When an O atom (bonded to 2 In, 1 Ga and 1 Zn; 3.82 Å from the defect) at interstitial H (charge +1; as a hydroxyl; nearest metals Zn at 2.6 Å, In at 2.6 Å, In at 2.7 Å, Ga at 3.3 Å and Ga at 3.6 Å) in low-density amorphous structure of InGaZnO4 at 4.75 grams per cubic centimetre is calculated with LAK on r2SCAN geometries (remark: such values missed their lab check; a learned potential made the glass; includes a lasting rearrangement of the glass; the sign means little, as η is near 1), the quadrupole coupling C_Q of ¹⁷O is -2.59 MHz.